DFT results

AlLaN [P4/nmm]; r2SCAN+rVV10; atomic volume 18 Å^3/atom